Calculated properties

rhombohedral KInBr2 [R-3m, No. 166] by r²SCAN+rVV10 with independent particles and HSE06's gap, at long wavelengths → zero-frequency birefringence at the independent-particle level 0.013, static refractive index in the independent-particle approximation 1.95
BeTiO3 [R-3c] by DFT-HSE06 → magnetic moment per atom 0.0 Bohr magnetons per atom